1. AlSc3O (Pm-3m): DFT (PBEsol) bulk modulus B0 110 GPa